amorphous Si3N4 with 4.3 NH2 and 4.3 NH per nm², band of the antisymmetric N-H stretch of weakly hydrogen-bonded NH2 bonded to Si (mixed with the symmetric N-H stretch of hydrogen-bonded NH2 bonded to Si; one mode per cell) at the reacting site before the step N-H* + SiMe3(NMe2) → N-SiMe3* + HNMe2, 1.2 nm² cell by r2SCAN+rVV10 (remark: such values missed their lab check in r2SCAN+rVV10; one small patch, and a learned potential made the glass) -> harmonic wavenumber 3517 cm-1
α-cristobalite SiO2(101) with 4.9 single silanols per nm², band of the Si-O stretch of O bonded to Hf and Si (mixed with the Hf-O stretch of O bonded to Hf and Si; motion of the slab's own bonds; one mode per cell) at the reacting site after the step O-Hf(C5H5)(OH)2* + H2O → O-Hf(OH)3* + CpH (earlier: HfCp(NMe2)3 binds at O-H and loses NMe2 as HNMe2, then H2O replaces the grafted group's NMe2 with OH, releasing HNMe2 (twice)), 1.6 nm² cell by DFT (PBEsol) (remark: such values missed their lab check in r2SCAN+rVV10; the product may have lower forms) -> harmonic wavenumber 1038 cm-1